a-SiO2 surface at a coverage of 4.1 Si-CH3 nm⁻², etch step (*O)2Si(CH3)2 + HF(g) + H2O(g) → (*O)2SiF(CH3) + CH4(g) + H2O(g) (HF replacing CH3, with H2O as the proton's relay), Si site with initial bond lengths Si-O 1.64, 1.65 Å and Si-C 1.84, 1.85 Å, breaking the 1.85 Å bond, 1.45 nm² cell | r²SCAN+rVV10 (remark: may include the release of crowding strain; one patch of a glass that a learned potential made; one site of one small amorphous model) | length of the new Si-F bond in the product: 1.59 Å
aqueous cleavage of the Si-H bond of SiH-H on an edge of a ten-atom cage cut from silicon and capped with H, as on a (100) face (a cluster model of silicon) by OH⁻, 3 extra explicit H2O, [etchant] = 1 M, associative pathway | PBE0-D3(BJ)/SMD//B3LYP-D4 (remark: this method missed its lab check) | Gibbs energy barrier at 25 °C (largest rise from the reactants or any minimum reached first): 68.6 kJ/mol | log10 of the Eyring rate per bond in s⁻¹ (25 °C, 1 mol/L of etchant): 0.8
reaction Mo((CH3)3CN)2(N(CH3)2)2* → Mo((CH3)3CN)(N(CH3)2)2* + (CH3)3CN* on Si-terminated hexagonal MoSi2(10-11) | rev-vdW-DF2 (remark: this method missed its lab check; the saddle has no imaginary mode on a rigid slab) | activation barrier from the adsorbed reactant: 0.64 eV | energy of the transition state relative to the gas-phase reactant: -1.70 eV
normal Hf-O bond near the interface of a-HfO2 on a-In2O3, 2.0 Å into the amorphous HfO2 from interface 1, total charge 0, reaction: Hf-O + H2 → Hf-H + H-O | HSE06 (remark: one path at one site in one model; an end point may not be fully relaxed; more than one step, with one saddle converged; the path dips below its end; the products have a lower arrangement; not checked against measurements) | reverse barrier: 0.46 eV
decomposition of surface-bound Nb(CH3)Cl2 to surface-bound NbCl2 and CH3 on silicon-terminated NbSi2(10-12) | r²SCAN+rVV10//rev-vdW-DF2 (remark: this method puts whole depositions too far uphill; the surface itself rearranges) | reaction energy (each species adsorbed separately): -0.35 eV
gaseous BMe3(PH3), name: trimethyl(phosphine)boron | r²SCAN-D4//ωB97X-D3(BJ) (remark: not checked against measurements; the ion is at best metastable) | anion vertical detachment energy (the anion is in loosely held pieces): 2.15 eV
step in which adsorbed CH3CH2C(O)CHCHCHCH and adsorbed O react to give adsorbed CH3CH2C(O)CHCHCHC and adsorbed OH on Ru(0001) | rev-vdW-DF2 (remark: this method missed its lab check) | activation barrier from the separately adsorbed reactants: 1.49 eV
ZnF(g) + e⁻ → Zn(g) + F⁻(g) | CCSD(T)//ωB97X-D3(BJ) (remark: not checked against measurements) | thermochemical threshold energy at 0 K: -0.40 eV
wurtzite Al0.75Sc0.25N with La on 8.33% of the cation sites, (0001) film at +2% biaxial strain, one quasi-random Al32Sc12La4N48 cell | PBEsol (remark: the same calculation in r2SCAN+rVV10 missed its lab check) | electromechanical coupling kt²: 25.0 %
W/o-Hf0.5Zr0.5O2/W stack in short circuit ((001)-oriented Pca2_1 film, (110)-oriented metal), 8 cation planes thick, ordered alloy, bcc W strained to fit the film, abrupt single-domain model, polarization counted from cubic fluorite, with Nb in place of all the outermost cations and 1/2 O added for each outermost cation at its top interface, polarized toward the top interface | PBEsol on r²SCAN+rVV10 geometries (remark: the same calculation in HSE06 missed its lab check) | electron barrier (interface that the polarization points away from): 1.32 eV | electron barrier (interface that the polarization points toward): 1.29 eV | hole barrier (interface that the polarization points away from): 2.72 eV | hole barrier (interface that the polarization points toward): 2.75 eV
RhCp(CO)2 adsorbed on Rh(111) precovered with 12.7 H per nm², surface cell area 1.57 nm² | RPBE//rev-vdW-DF2 (remark: the same calculation in rev-vdW-DF2 missed its lab check on clean surfaces) | adsorption energy (negative if bound): -0.71 eV
CdSe [P63mc], 1/3[-12-10](10-10) slip, d = 2.51 Å between the atomic planes on either side of the cut | HSE06 on r²SCAN geometries (remark: not checked against measurements) | unstable stacking fault energy (also relaxed sideways): 485 mJ/m²
the gas-phase ion-pair formation e⁻ + CCl2I → CClI⁺ + Cl⁻ + e⁻ | B2GP-PLYP-D3(BJ)//ωB97X-D3(BJ) (remark: not checked against measurements) | thermochemical threshold energy at 0 K: 7.95 eV
CNH/Ni(111) adsorption system | r²SCAN+rVV10//rev-vdW-DF2 (remark: the same calculation in rev-vdW-DF2 missed its lab check) | formation energy (against CH4(g), NH3(g) and H2(g)): 1.95 eV
aqueous equilibrium [Cu(H2O)4]⁺ + S2O3²⁻ ⇌ [Cu(S2O3)(H2O)3]⁻ + H2O, ligand, in any protonation state: thiosulfate | DLPNO-CCSD(T)/CBS//B3LYP-D4 plus ωB97M-V/SMD solvation with no outer waters (remark: the same calculation in ωB97M-V/SMD missed its lab check; the method's mean absolute error on like measurements is 9.5 log units) | log10 of the binding constant at 25 °C: 15.7
amorphous In-Ga-Zn oxide (In:Ga:Zn = 1:4:1), O atom (bonded to 2 In and 1 Ga; 3.96 Å from the defect) at an O vacancy (charge 0; the missing O was bonded to 1 In and 2 Ga; nearest metals Ga at 1.3 Å, Ga at 1.6 Å, In at 2.2 Å, In at 3.4 Å and Ga at 3.4 Å) | r2SCAN (remark: such values missed their lab check; a learned potential made the glass) | quadrupole coupling C_Q of ¹⁷O: 4.55 MHz | field-gradient asymmetry η: 0.83
CCF2* → CCF* + F* on Ir(111) | RPBE//rev-vdW-DF2 | activation barrier from the adsorbed reactant: 1.00 eV
TiI4/TiSi(210) (Si termination, lattice parameters b < c < a) | optB88-vdW//rev-vdW-DF2 (remark: the same calculation in rev-vdW-DF2 missed its lab check on binding energies) | harmonic free energy of adsorption at 10 Pa (200 °C): -1.63 eV | harmonic free energy of adsorption at 10 Pa (300 °C): -1.36 eV | harmonic free energy of adsorption at 10 Pa (400 °C): -1.08 eV
a 5-atom Al cluster on monolayer WSe2, lowest flat-lying form | r²SCAN+rVV10 | shortest Al-Al distance within the cluster: 2.58 Å | shortest distance to a surface Se atom: 2.56 Å | net Bader charge on the cluster: 0.96 e | net Hirshfeld spin moment on the cluster: 0.5 μB | adhesion energy against the free cluster frozen in this shape (positive if bound): 1.33 eV
palladium–tantalum neutral-atom pair in isolation, lowest state identified, atoms colliding head-on, vs. initial relative kinetic energy | scalar-relativistic CCSD(T) (remark: not checked against measurements) | distance of closest approach (at 300 eV): 0.947 Å | distance of closest approach (at 1000 eV): 0.721 Å | distance of closest approach (at 3000 eV): 0.531 Å
gaseous CHF2CHF, name: 1,2,2-trifluoroethyl radical | PBE0-D3(BJ)//ωB97X-D3(BJ) (remark: not checked against measurements) | vertical ionization energy: 10.02 eV | vertical electron affinity: 0.27 eV | adiabatic electron affinity (the anion is in loosely held pieces): 1.69 eV | anion vertical detachment energy (the anion is in loosely held pieces): 4.30 eV
a shorted capacitor of wurtzite AlN (0001) between Ti-ended TiB2(0001) electrodes, 8 cation planes thick, AlB2-type TiB2 strained to fit the film, abrupt single-domain model | r²SCAN+rVV10 (remark: this method missed its lab check; includes any change in the interface's bonding) | change in the electron barrier on polarization switching (pointing away from the electrode minus toward it): -1.95 eV | change in the electron barrier on polarization switching (pointing away from the electrode minus toward it, scaled to a thick film): -1.82 eV | effective screening length: -0.060 Å
Σ9 (114)[1-10] symmetric tilt grain boundary in rock-salt ZrN | LDA + Landauer transport (remark: the same calculation in r2SCAN missed its lab check on pure metals' clean boundaries; its magnetic state is unsure) | specific resistance of one spin channel alone (spin up): 4.94 fΩ m² | specific resistance of one spin channel alone (spin down): 4.93 fΩ m²
unimolecular decomposition of MoOS(g) to MoO(g) and S(g) | ωB97M-V//ωB97X-D3(BJ) (remark: not checked against measurements) | bond dissociation energy at 0 K: 4.64 eV
one gold atom on an unsupported, defect-free monolayer of 1H-MoS2 | rev-vdW-DF2 on r²SCAN+rVV10 geometries (remark: the same calculation in r2SCAN+rVV10 missed its lab check) | binding energy (at its deepest site, against the free atom, positive if bound): 0.90 eV | energy relative to the free atom (at the transition state for passing through): 5.29 eV
unsupported 7-cation-layer (100) slab cleaved from ferroelectric o-Hf0.5Zr0.5O2 (Pca21), P ∥ c, alternating Hf/Zr planes, unpassivated | r²SCAN+rVV10 (remark: not checked against measurements) | mean cation Bader charge in cation layer 7 (counted from the polarization's positive face): 2.59 e
reaction Ti(CH3CH(CH3)O)(CH3C(CH3)O)* → Ti(CH3CH(CH3)O)* + CH3C(CH3)O* on Si-terminated C54-TiSi2(111) | r²SCAN+rVV10//rev-vdW-DF2 (remark: this method puts whole depositions too far uphill) | reaction energy (each species adsorbed separately): 0.12 eV
uncovered AlN (10-10) crystal face, etch step SOCl2(g) → Cl (on 1 Al) + SOCl (on 1 Al and 1 N) (SOCl2 breaking its S-Cl bond), 0.93 nm² surface cell | HSE06-D3(BJ)//r²SCAN+rVV10 | calculated gap of the thin slab with its surface states (before the step): 3.89 eV | highest occupied level of the slab (before the step, relative to vacuum): -6.34 eV | lowest unoccupied level of the slab (before the step, relative to vacuum): -2.45 eV | calculated gap of the thin slab with its surface states (with the products adsorbed): 3.88 eV
otherwise H-covered Si(001)-2×1, reaction SnH4(g) → SnH3* + H* (dissociative adsorption) at neighbouring atoms of two dimers in one row (bare Si and bare Si), 2.36 nm² cell | r²SCAN+rVV10 (remark: this method missed its lab check on barriers; no saddle was found; the barrier from the intact adsorbed state is unknown) | activation barrier (from the start of the path): 0.00 eV
NH2 adsorbed on TiN(111) with a full monolayer of NH at the next N lattice sites, coverage 1.08 per nm², reacted: NH3 (with H from the surface, unbound) | RPBE (remark: not checked against measurements; an idealized termination; other products may be lower) | reactive adsorption energy from the gas (negative if exothermic): -2.15 eV
abstraction RhCl3(g) + CH3(g) → RhCl2(g) + CH3Cl(g) | ωB97M-V//ωB97X-D3(BJ) (remark: this method missed its lab check on activation energies; a ground state's spin is unsure) | transition-state enthalpy at 298 K (relative to the separated reactants, doublet path, step 1 of 2): -83.4 kJ/mol
gas-phase ion-pair formation e⁻ + Hf(NMe2)2 → Hf(NMe2)⁺ + NMe2⁻ + e⁻ | PBE0-D3(BJ)//ωB97X-D3(BJ) (remark: not checked against measurements) | thermochemical threshold energy at 0 K: 9.32 eV